First-principles data

At the PBEsol + SOC + Landauer transport level, the Σ9 (552)/($\bar{1}$$\bar{1}$2) asymmetrical [1$\bar{1}$0] tilt grain boundary in fcc iridium (remark: the same calculation in r2SCAN missed its lab check) shows a specific resistance of 0.637 fΩ m², a mean electron reflection probability (incident from the (552) grain) of 54.6 %, a mean electron reflection probability (incident from the (-1-12) grain) of 54.9 % and a Landauer conductance per area of 0.8589 ×10¹⁵ S/m².
At the r2SCAN + Landauer transport level, the fcc Cu(111)/S/fcc Cu(111) junction with 12 S atoms per nm² (written bottom/top, close-packed rows ∥, the two leads aligned with each other) (remark: this method missed its lab check on sharp joins of pure metals; an idealized interface) shows a specific resistance of 4.55 fΩ m², a mean electron reflection probability of 83.6 % and a Landauer conductance per area of 0.1835 ×10¹⁵ S/m².
At the r2SCAN + Landauer transport level, the hcp Ru(0001) / 4 atomic planes of hcp Re(0001) / hcp Ru(0001) junction (from bottom to top, strain no more than 1.3%, close-packed rows aligned) (remark: this method missed its lab check on sharp joins of pure metals; an idealized interface) shows a specific resistance of 0.485 fΩ m², a mean electron reflection probability of 44.5 % and a Landauer conductance per area of 0.9168 ×10¹⁵ S/m².
According to r2SCAN + Landauer transport, the 56-degree asymmetric boundary where the ($\bar{1}$ 1 $\bar{1}$0) face of one C11b WSi$_2$ grain meets the (1 0 1) face of another (remark: this method missed its lab check on pure metals' clean boundaries; a lower structure may exist; sensitive to the cell, as the crystal has few channels) has a specific resistance of 14.0 fΩ m², a mean electron reflection probability (incident from the (-1 1 -10) grain) of 67.9 %, a mean electron reflection probability (incident from the (1 0 1) grain) of 67.0 % and a Landauer conductance per area of 0.04803 ×10¹⁵ S/m².
At the PBEsol + Landauer transport level, the Σ15 (5-12)[11-2] symmetric tilt grain boundary in fcc Au (remark: the same calculation in r2SCAN missed its lab check) shows a specific resistance of 0.229 fΩ m², a mean electron reflection probability of 16.8 % and a Landauer conductance per area of 0.7360 ×10¹⁵ S/m².
According to r2SCAN + Landauer transport, the asymmetric 43.2° grain boundary (5 -8 4)/(-10 -2 1) (Σ35) in L12 Al3Li (remark: this method missed its lab check on pure metals' clean boundaries; a form of nearly equal energy has another resistance) has a specific resistance of 0.856 fΩ m², a mean electron reflection probability of 43.8 % and a Landauer conductance per area of 0.5125 ×10¹⁵ S/m².
At the r2SCAN + Landauer transport level, the Σ57 (871)[-111] symmetric tilt grain boundary in fcc Al (remark: this method missed its lab check; may depend on the cell's size) shows a specific resistance of 0.238 fΩ m², a mean electron reflection probability of 24.6 % and a Landauer conductance per area of 1.033 ×10¹⁵ S/m².
At the PBEsol + SOC + Landauer transport level, the Σ3 (22$\bar{1}$)/(001)[1$\bar{1}$0] asymmetric tilt grain boundary in CsCl-type IrAl (remark: the same calculation in r2SCAN missed its lab check on pure metals' clean boundaries; may not be converged) shows a specific resistance of 9.40 fΩ m², a mean electron reflection probability (incident from the (22-1) grain) of 74.1 %, a mean electron reflection probability (incident from the (001) grain) of 75.3 % and a Landauer conductance per area of 0.07946 ×10¹⁵ S/m².
At the PBEsol + Landauer transport level, the asymmetric 88° grain boundary (-3 -4 1)/(1 2 -1) in FeB-type TiSi (remark: the same calculation in r2SCAN missed its lab check on pure metals' clean boundaries; a form of nearly equal energy has another resistance; may not be converged) shows a specific resistance of 5.77 fΩ m², a mean electron reflection probability of 59.4 % and a Landauer conductance per area of 0.1030 ×10¹⁵ S/m².
According to PBEsol + Landauer transport, the Σ51 (551)[1-10] symmetric tilt grain boundary in CsCl-type NiAl (remark: the same calculation in r2SCAN missed its lab check on pure metals' clean boundaries; may depend on the cell's size) has a specific resistance of 0.451 fΩ m², a mean electron reflection probability of 32.0 % and a Landauer conductance per area of 0.7094 ×10¹⁵ S/m².
According to PBEsol + Landauer transport, the Σ13 (0001) twist grain boundary in hcp Ru (remark: the same calculation in r2SCAN missed its lab check) has a specific resistance of 0.611 fΩ m², a mean electron reflection probability of 50.6 % and a Landauer conductance per area of 0.8278 ×10¹⁵ S/m².
According to LAK + Landauer transport, the fcc Rh(111) / Mo-terminated A15 Mo3Si(001) junction (stack order bottom → top, 15:4 coincidence-lattice match, strained by at most 1.4%, twist angle 14° between consecutive crystals' close-packed rows) (remark: the same calculation in r2SCAN missed its lab check on sharp joins of pure metals; an idealized interface; may not be converged) has a specific resistance of 1.35 fΩ m², a mean electron reflection probability (incident from the lower Rh) of 79.5 %, a mean electron reflection probability (incident from the upper Mo3Si) of 43.8 % and a Landauer conductance per area of 0.4572 ×10¹⁵ S/m².
At the r2SCAN + Landauer transport level, the Σ77 (645)[11-2] symmetric tilt grain boundary in CsCl-type RuAl (remark: this method missed its lab check on pure metals' clean boundaries) shows a specific resistance of 1.22 fΩ m², a mean electron reflection probability of 62.8 % and a Landauer conductance per area of 0.5147 ×10¹⁵ S/m².
At the PBEsol + SOC + Landauer transport level, the bcc Ta(110) / Al-terminated θ-CuAl2(110) junction (stack order bottom → top, 10:4 coincidence-lattice match, strained by at most 1.4%, twist angle 3° between consecutive crystals' close-packed rows) (remark: the same calculation in r2SCAN missed its lab check on sharp joins of pure metals; an idealized interface; may not be converged; a lower structure may exist) shows a specific resistance of 1.17 fΩ m², a mean electron reflection probability (incident from the lower Ta) of 71.2 %, a mean electron reflection probability (incident from the upper CuAl2) of 45.4 % and a Landauer conductance per area of 0.4975 ×10¹⁵ S/m².
According to LAK + Landauer transport, the Ti-terminated rock-salt TiN(111) / fcc Al(111) junction (listed from the bottom up, strained by up to 3%, close-packed rows parallel) (remark: the same calculation in r2SCAN missed its lab check on sharp joins of pure metals; an idealized interface) has a specific resistance of 2.35 fΩ m², a mean electron reflection probability (incident from the lower TiN) of 75.5 %, a mean electron reflection probability (incident from the upper Al) of 75.0 % and a Landauer conductance per area of 0.3204 ×10¹⁵ S/m².
At the PBEsol + Landauer transport level, the hcp Ti(0001) / fcc Rh(111) junction (listed from the bottom up, matched at 13:16 surface cells, strained by up to 0.8%, each crystal's close-packed rows turned from the last one's by 14°) (remark: the same calculation in r2SCAN missed its lab check; an idealized interface; may not be converged) shows a specific resistance of 2.11 fΩ m², a mean electron reflection probability (incident from the lower Ti) of 53.1 %, a mean electron reflection probability (incident from the upper Rh) of 85.2 % and a Landauer conductance per area of 0.3278 ×10¹⁵ S/m².
According to LAK + Landauer transport, the all-bcc Mo(110)/Ta(110)/Mo(110) junction with 4 atomic layers of Ta (from bottom to top, strain no more than 3.1%, close-packed rows aligned) (remark: the same calculation in r2SCAN missed its lab check on sharp joins of pure metals; an idealized interface) has a specific resistance of 0.801 fΩ m², a mean electron reflection probability of 46.4 % and a Landauer conductance per area of 0.5794 ×10¹⁵ S/m².
At the r2SCAN + Landauer transport level, the Σ5 (001) twist grain boundary in bcc Ta (remark: this method missed its lab check) shows a specific resistance of 1.30 fΩ m², a mean electron reflection probability of 69.7 % and a Landauer conductance per area of 0.5366 ×10¹⁵ S/m².
At the LAK + Landauer transport level, the fcc Al(111) / C11b WSi2(110) junction (listed from the bottom up, matched at 7:3 surface cells, strained by up to 2.6%, each crystal's close-packed rows turned from the last one's by 19°) (remark: the same calculation in r2SCAN missed its lab check on sharp joins of pure metals; an idealized interface; sensitive to the cell, as the crystal has few channels) shows a specific resistance of 7.06 fΩ m², a mean electron reflection probability (incident from the lower Al) of 93.2 %, a mean electron reflection probability (incident from the upper WSi2) of 32.1 % and a Landauer conductance per area of 0.08873 ×10¹⁵ S/m².
According to LAK + Landauer transport, the bcc W(110) / 1 atomic plane of bcc Mo(110) / bcc W(110) junction (from bottom to top, strain no more than 0.4%, close-packed rows aligned) (remark: the same calculation in r2SCAN missed its lab check on sharp joins of pure metals; an idealized interface) has a specific resistance of 0.124 fΩ m², a mean electron reflection probability of 8.04 % and a Landauer conductance per area of 0.6472 ×10¹⁵ S/m².
According to PBEsol + SOC + Landauer transport, the FCC Rh (111) / C11b WSi$_2$ (110) heterostructure (bottom-up, matched 3:1 in-plane cells, ≤ 1.7% lattice strain, aligned close-packed directions) (remark: the same calculation in r2SCAN missed its lab check on sharp joins of pure metals; an idealized interface; sensitive to the cell, as the crystal has few channels) has a specific resistance of 9.99 fΩ m², a mean electron reflection probability (incident from the lower Rh) of 96.7 %, a mean electron reflection probability (incident from the upper WSi2) of 47.2 % and a Landauer conductance per area of 0.07205 ×10¹⁵ S/m².
At the r2SCAN + Landauer transport level, the junction with 7 monolayers of bcc W(110) between two fcc Rh(111) electrodes (layers given from bottom to top, coincidence supercell of 6:5:6 surface cells, strain ≤ 2.6%, close-packed directions rotated by 19° then 19° from one crystal to the next, leads in twin orientation) (remark: this method missed its lab check on sharp joins of pure metals; an idealized interface; it has moments that may be an artifact) shows a specific resistance of 2.38 fΩ m², a mean electron reflection probability of 84.1 % and a Landauer conductance per area of 0.3542 ×10¹⁵ S/m².
At the PBEsol + Landauer transport level, the hcp Ru(0001) / 3 atomic planes of Ta-terminated rock-salt TaN(111) / CsCl-type NiAl(110) junction (bottom/middle/top, surface cell ratio 21:16:11, ε$_{max}$ = 2.9%, in-plane rotation of close-packed rows between adjacent crystals 11° (lower interface), 11° (upper interface)) (remark: the same calculation in r2SCAN missed its lab check on sharp joins of pure metals; an idealized interface) shows a specific resistance of 1.45 fΩ m², a mean electron reflection probability (incident from the lower Ru) of 73.6 %, a mean electron reflection probability (incident from the upper NiAl) of 56.3 % and a Landauer conductance per area of 0.4474 ×10¹⁵ S/m².
At the PBEsol + Landauer transport level, the (22-41)[1-100] symmetric tilt grain boundary in AlB2-type TiB2 (remark: the same calculation in r2SCAN missed its lab check on pure metals' clean boundaries) shows a specific resistance of 2.98 fΩ m², a mean electron reflection probability of 50.5 % and a Landauer conductance per area of 0.1697 ×10¹⁵ S/m².
At the PBEsol + Landauer transport level, the Σ17 (410)[001] symmetric tilt grain boundary in rock-salt HfN (remark: the same calculation in r2SCAN missed its lab check on pure metals' clean boundaries) shows a specific resistance of 1.50 fΩ m², a mean electron reflection probability of 62.1 % and a Landauer conductance per area of 0.4140 ×10¹⁵ S/m².
According to LAK + Landauer transport, the D023 Al3Zr(114) / 7 atomic planes of N-terminated rock-salt TiN(111) / D023 Al3Zr(114) junction (bottom layer first, surface-cell ratio 1:8:1, strain ≤ 3.6%, close-packed directions parallel, both leads aligned) (remark: the same calculation in r2SCAN missed its lab check on sharp joins of pure metals; an idealized interface) has a specific resistance of 3.84 fΩ m², a mean electron reflection probability of 59.1 % and a Landauer conductance per area of 0.1539 ×10¹⁵ S/m².
At the LAK + Landauer transport level, the Σ39 (752)[-111] symmetric tilt grain boundary in bcc Nb (remark: the same calculation in r2SCAN missed its lab check) shows a specific resistance of 0.609 fΩ m², a mean electron reflection probability of 53.0 % and a Landauer conductance per area of 0.8696 ×10¹⁵ S/m².
According to LDA + Landauer transport, the Σ13 (320)[001] symmetric tilt grain boundary in fluorite CoSi2 (remark: the same calculation in r2SCAN missed its lab check on pure metals' clean boundaries; a lower structure may exist; may depend on the cell's size; its magnetic state is unsure) has a specific resistance of 2.06 fΩ m², a mean electron reflection probability of 62.6 % and a Landauer conductance per area of 0.3033 ×10¹⁵ S/m².
According to LAK + Landauer transport, the hcp Ru(0001) / 4 atomic planes of CsCl-type RuAl(110) / hcp Ru(0001) junction (from bottom to top, 15:8:15 cell coincidence, strain no more than 2.6%, close-packed rows aligned) (remark: the same calculation in r2SCAN missed its lab check on sharp joins of pure metals; an idealized interface) has a specific resistance of 2.30 fΩ m², a mean electron reflection probability of 79.3 % and a Landauer conductance per area of 0.3457 ×10¹⁵ S/m².
At the PBEsol + Landauer transport level, the interface between bcc molybdenum (110) and fcc rhodium (111) (stack order bottom → top, 9:11 coincidence-lattice match, strained by at most 2.2%, twist angle 5° between consecutive crystals' close-packed rows) (remark: the same calculation in r2SCAN missed its lab check; an idealized interface) shows a specific resistance of 0.886 fΩ m², a mean electron reflection probability (incident from the lower Mo) of 44.2 %, a mean electron reflection probability (incident from the upper Rh) of 71.3 % and a Landauer conductance per area of 0.6515 ×10¹⁵ S/m².
At the r2SCAN + Landauer transport level, the bcc Mo(110) / 15.5 O atoms per nm² / hcp Ru(0001) junction (stack order bottom → top, 14:15 coincidence-lattice match, strained by at most 1.4%, twist angle 11° between consecutive crystals' close-packed rows) (remark: this method missed its lab check on sharp joins of pure metals; an idealized interface; a lower structure may exist) shows a specific resistance of 4.30 fΩ m², a mean electron reflection probability (incident from the lower Mo) of 83.1 %, a mean electron reflection probability (incident from the upper Ru) of 88.1 % and a Landauer conductance per area of 0.1990 ×10¹⁵ S/m².
According to PBEsol + SOC + Landauer transport, the [1$\bar{1}$00]-tilt symmetric grain boundary on (11$\bar{2}$5) in hcp-Os (remark: the same calculation in r2SCAN missed its lab check) has a specific resistance of 0.909 fΩ m², a mean electron reflection probability of 56.4 % and a Landauer conductance per area of 0.6206 ×10¹⁵ S/m².